Simulation summary

DFT (PBE) run on vanadium diboride, film, in (11-20) orientation,, about 8 Å thick, with chromium in place of the outermost vanadium finished: nearest-neighbor distance averaged over all atoms = 1.897 angstrom, vertical distance between the top and bottom atoms = 6.067 angstrom, substituent–host nearest-neighbor distance in the film = 2.181 angstrom